Calculated properties

crystal; symmetry; system; theory; remark; result
PdSn3 intermetallic; #64; relaxed using the r2SCAN functional, b the shortest axis and a the longest; r²SCAN + Boltzmann transport with a constant relaxation time; this method missed its lab check on Hall coefficients for a constant mean free path; "ordinary weak-field Hall coefficient at 295 K (negative if electron-like) (field along a) -6.92 ×10⁻¹⁰ m³/C; ordinary weak-field Hall coefficient at 295 K (negative if electron-like) (field along b) 1.17 ×10⁻¹⁰ m³/C; ordinary weak-field Hall coefficient at 295 K (negative if electron-like) (field along c) -1.31 ×10⁻¹⁰ m³/C; ordinary weak-field Hall coefficient at 295 K (negative if electron-like) (averaged over directions) -2.35 ×10⁻¹⁰ m³/C"
Li2AuGa; F-43m; r2SCAN structure; r²SCAN + Boltzmann transport with a constant relaxation time; this method missed its lab check on Hall coefficients for a constant mean free path; ordinary weak-field Hall coefficient at 295 K (negative if electron-like) 1.07 ×10⁻¹⁰ m³/C
calcium palladium silicide (CaPdSi); #14; structure optimized with r2SCAN, axes chosen so that c > a > b; PBEsol + Boltzmann transport with a constant relaxation time; "the same calculation in r2SCAN missed its lab check on Hall coefficients for a constant mean free path; a component's sign depends on the scattering that is assumed"; ordinary weak-field Hall coefficient at 295 K (negative if electron-like) (averaged over directions) 5.99 ×10⁻¹⁰ m³/C
scandium rhodium germanide (ScRhGe); #189; relaxed using the r2SCAN functional; r²SCAN with spin–orbit coupling + Boltzmann transport with a constant relaxation time; "the same calculation in r2SCAN missed its lab check on Hall coefficients for a constant mean free path; the mean Hall coefficient's sign depends on the scattering that is assumed; so anisotropic that a polycrystal's value can lie far from the mean"; "ordinary weak-field Hall coefficient at 295 K (negative if electron-like) (field along a) 4.39 ×10⁻¹⁰ m³/C; ordinary weak-field Hall coefficient at 295 K (negative if electron-like) (field along c) 0.998 ×10⁻¹⁰ m³/C; ordinary weak-field Hall coefficient at 295 K (negative if electron-like) (averaged over directions) 3.26 ×10⁻¹⁰ m³/C"
indium phosphide (InP3); #166; -; r²SCAN + Boltzmann transport with electron-phonon scattering; this method missed its lab check on Hall coefficients for a constant mean free path; "ordinary weak-field Hall coefficient at 295 K (negative if electron-like) (field along a) -44.9 ×10⁻¹⁰ m³/C; ordinary weak-field Hall coefficient at 295 K (negative if electron-like) (field along c) -41.7 ×10⁻¹⁰ m³/C; ordinary weak-field Hall coefficient at 295 K (negative if electron-like) (averaged over directions) -43.8 ×10⁻¹⁰ m³/C; phonon-limited Hall mobility at 295 K (from the means over directions) 54 cm²/(V s)"
AuCu3-type LaPd3; -; relaxed using the r2SCAN functional; r²SCAN + Boltzmann transport with a constant mean free path; this method missed its lab check; ordinary weak-field Hall coefficient at 295 K (negative if electron-like) 1.19 ×10⁻¹⁰ m³/C
palladium cadmium phosphide (Pd5CdP); #123; relaxed using the r2SCAN functional; r²SCAN with spin–orbit coupling + Boltzmann transport with a constant mean free path; "the same calculation in r2SCAN missed its lab check; the mean Hall coefficient's sign depends on the scattering that is assumed"; "ordinary weak-field Hall coefficient at 295 K (negative if electron-like) (field along a) 3.62 ×10⁻¹⁰ m³/C; ordinary weak-field Hall coefficient at 295 K (negative if electron-like) (field along c) -0.441 ×10⁻¹⁰ m³/C; ordinary weak-field Hall coefficient at 295 K (negative if electron-like) (averaged over directions) 2.26 ×10⁻¹⁰ m³/C"
lithium platinum hydride (Li2PtH2); #71; r2SCAN-relaxed structure, a < b < c; PBEsol + Boltzmann transport with a constant mean free path; "the same calculation in r2SCAN missed its lab check; the mean Hall coefficient's sign depends on the scattering that is assumed; so anisotropic that a polycrystal's value can lie far from the mean; numerically unsure, as it hardly conducts in one direction"; "ordinary weak-field Hall coefficient at 295 K (negative if electron-like) (field along a) -10.9 ×10⁻¹⁰ m³/C; ordinary weak-field Hall coefficient at 295 K (negative if electron-like) (field along b) 5.30 ×10⁻¹⁰ m³/C; ordinary weak-field Hall coefficient at 295 K (negative if electron-like) (field along c) 0.890 ×10⁻¹⁰ m³/C; ordinary weak-field Hall coefficient at 295 K (negative if electron-like) (averaged over directions) -1.56 ×10⁻¹⁰ m³/C"
calcium copper phosphide (CaCu4P2); #136; relaxed using the r2SCAN functional; r²SCAN + Boltzmann transport with a constant mean free path; "this method missed its lab check; so anisotropic that a polycrystal's value can lie far from the mean"; "ordinary weak-field Hall coefficient at 295 K (negative if electron-like) (field along a) 0.301 ×10⁻¹⁰ m³/C; ordinary weak-field Hall coefficient at 295 K (negative if electron-like) (field along c) -19.3 ×10⁻¹⁰ m³/C; ordinary weak-field Hall coefficient at 295 K (negative if electron-like) (averaged over directions) -6.23 ×10⁻¹⁰ m³/C"
zirconium titanium oxide (ZrTi2O); #65; r2SCAN-optimized geometry with lattice parameters c < a < b; r²SCAN with spin–orbit coupling + Boltzmann transport with a constant relaxation time; "the same calculation in r2SCAN missed its lab check on Hall coefficients for a constant mean free path; the mean Hall coefficient's sign depends on the scattering that is assumed"; "ordinary weak-field Hall coefficient at 295 K (negative if electron-like) (field along a) -1.15 ×10⁻¹⁰ m³/C; ordinary weak-field Hall coefficient at 295 K (negative if electron-like) (field along b) 4.66 ×10⁻¹⁰ m³/C; ordinary weak-field Hall coefficient at 295 K (negative if electron-like) (field along c) -1.88 ×10⁻¹⁰ m³/C; ordinary weak-field Hall coefficient at 295 K (negative if electron-like) (averaged over directions) 0.545 ×10⁻¹⁰ m³/C"
LaCuSn; P63/mmc; r2SCAN structure; LAK + Boltzmann transport with a constant relaxation time; "the same calculation in r2SCAN missed its lab check on Hall coefficients for a constant mean free path; the mean Hall coefficient's sign depends on the scattering that is assumed; so anisotropic that a polycrystal's value can lie far from the mean"; "ordinary weak-field Hall coefficient at 295 K (negative if electron-like) (field along a) 25.9 ×10⁻¹⁰ m³/C; ordinary weak-field Hall coefficient at 295 K (negative if electron-like) (field along c) 29.3 ×10⁻¹⁰ m³/C; ordinary weak-field Hall coefficient at 295 K (negative if electron-like) (averaged over directions) 27.0 ×10⁻¹⁰ m³/C"
HgTl intermetallic; #221; -; r²SCAN + Boltzmann transport with electron-phonon scattering; "this method missed its lab check on Hall coefficients for a constant mean free path; the phonons aren't converged"; "ordinary weak-field Hall coefficient at 295 K (negative if electron-like) -2.31 ×10⁻¹⁰ m³/C; phonon-limited Hall mobility at 295 K 5.9 cm²/(V s)"